Computed values

* ZrTi₃ (P6₃/mmc): r²SCAN shear modulus 45 GPa, E 119 GPa
* CsCl-type LaTl (Pm3̄m): r²SCAN shear modulus 17 GPa, E 46 GPa
* Al3Si (Pm-3m): r²SCAN shear modulus 21 GPa, E 59 GPa
* Co21Al2B6 (Fm-3m): r²SCAN shear modulus 93 GPa, E 245 GPa